Calculated properties

compound & space group & system & method & remark & isotropic ³¹P hyperfine coupling constant [MHz] & ³¹P dipolar HFC A$_{dip}$ (A∥ = A$_{iso}$ + 2A_dip) [MHz] \\
\hline
α-quartz SiO$_2$ & - & complex of a carbon atom occupying an oxygen lattice site and a phosphorus atom occupying a silicon lattice site, charge 0, spin 1/2, about C1 symmetry, nucleus: P with 3 O at 1.57 to 1.58 Å and 1 C at 1.64 Å, part of the defect, 1.64 Å from the atom with the most spin & r2SCAN on HSE06 geometries & the isotropic part lacks core polarization & -105 & 14.6 \\
zinc-blende InP & F$\bar{4}$3m, No. 216 & indium–phosphorus divacancy, charge -1, spin 1/2, about C3v symmetry, nucleus: P with 4 In at 2.53 to 2.58 Å, 2.53 Å from the atom with the most spin, mean of 3 alike & PBEsol on HSE06 geometries & this charge is never the stable one; the isotropic part lacks core polarization; in a test radical the isotropic part was over 25% off the all-electron value & 24.5 & 9.90 \\
zinc-blende GaP & F-43m & vacancy of Ga next to a vacancy of P, charge +2, spin 1, about Cs symmetry, nucleus: P with 4 Ga at 2.36 to 2.37 Å, 7.63 Å from the atom with the most spin, mean of 2 alike & PBEsol on HSE06 geometries & the isotropic part lacks core polarization; in a test radical the isotropic part was over 25% off the all-electron value & 14.1 & 6.90 \\
4H-SiC & - & complex of a phosphorus atom occupying a silicon lattice site and a carbon monovacancy, 4H polytype, charge +2, spin 1/2, on the quasi-cubic site of C and the quasi-cubic site of Si, about C3v symmetry, nucleus: P with 3 C at 1.81 Å, part of the defect and with the most spin & PBEsol on HSE06 geometries & the isotropic part lacks core polarization; in a test radical the isotropic part was over 25% off the all-electron value & 907 & 124 \\
β-Si$_3$N$_4$ & - & complex of a phosphorus atom occupying a silicon lattice site and a nitrogen monovacancy, charge -1, spin 1/2, on the N site with 3 Si at a mean 1.74 Å, about C1 symmetry, nucleus: P with 3 N at 1.74 to 1.78 Å, part of the defect and with the most spin & PBEsol on HSE06 geometries & this charge is never the stable one; the isotropic part lacks core polarization; in a test radical the isotropic part was over 25% off the all-electron value & -109 & 47.3 \\
zinc-blende SiGe & F$\bar{4}$3m, No. 216 & complex of a phosphorus atom occupying a germanium lattice site and a silicon monovacancy, an ordered alloy, charge 0, spin 1/2, about Cs symmetry, nucleus: P with 3 Si at 2.30 Å, part of the defect, 3.86 Å from the atom with the most spin & r2SCAN on HSE06 geometries & the isotropic part lacks core polarization & 24.5 & 1.83 \\
α-GaN & - & complex of a phosphorus atom occupying a nitrogen lattice site and fluorine in an interstitial position, charge 0, spin 1/2, about Cs symmetry, nucleus: P with 1 F at 2.07 Å and 4 Ga at 2.25 to 2.35 Å, part of the defect and with the most spin & PBEsol on HSE06 geometries & this charge is never the stable one; the isotropic part lacks core polarization; in a test radical the isotropic part was over 25% off the all-electron value & 218 & 147 \\
wurtzite AlN & - & phosphorus atom occupying a nitrogen lattice site, charge +1, spin 1/2, about C3v symmetry, nucleus: P with 4 Al at 2.22 to 2.42 Å, part of the defect and with the most spin & r2SCAN on HSE06 geometries & the isotropic part lacks core polarization & 86.3 & 195 \\